First-principles data

We ran r2SCAN+rVV10 on SiMe3(NMe2) adsorbed on amorphous HfO2 with 6.7 F per nm² (not dissociated, surface concentration 0.84E14 cm-2) (remark: one small patch, and a learned potential made the glass; the surface is metastable, as it has a lower form) and found that its E_def,surf is 0.33 eV, its adsorbate preparation energy is 0.27 eV, its adsorbate-surface interaction energy E_int at the adsorbed geometry is -2.16 eV and its ΔEc,nl on adsorption (nonlocal dispersion term) is -0.65 eV. When an Er atom occupying a Sn lattice site in rutile SnO<sub>2</sub> (charge state -1, free-carrier scattering neglected, defect concentration 1 × 10²⁰ cm⁻³, directionally averaged) is calculated with PBEsol (partly with r2SCAN force constants) + T-matrix and Boltzmann transport (remark: the same calculation in r2SCAN missed its lab check on dopants that give free carriers; the defect's scattering is probably a little low), the phonon thermal conductivity at room temperature with defect-induced force-constant changes but no mass difference is 32.8 W/(m·K). We ran DFT-r2SCAN on substitutional F at the O site in a-InGaZnO with In:Ga:Zn = 1:4:1 (q = +1, μ3-fluoride, Ga–F = 1.85, 2.08, 2.28 Å) (remark: a learned potential made the glass) and found that its harmonic frequency of the defect's highest localized mode with the host clamped is 510 1/cm and its AIM charge q(F) of that atom is -0.79 e. When monoclinic (P21/c) HfO2 with Ca on 3.12% of the cation sites and compensating vacancies on 1.56% of the O sites (clamped to the polar phase's (111) plane at +2% biaxial strain, in its own lowest orientation, one quasi-random Hf31CaO63 cell) is calculated with DFT-r2SCAN (remark: not checked against measurements), the short lattice constant of the pseudocubic cell is 4.957 Å, the median of the three pseudocubic lattice parameters is 5.128 Å and the largest pseudocubic lattice parameter is 5.315 Å.